First-principles data

According to MACE-MPA-0 (machine-learned potential), hexagonal AuZn3 [P-6m2] has a lowest optical phonon at the zone centre (negative if imaginary) of 55.20 cm⁻¹.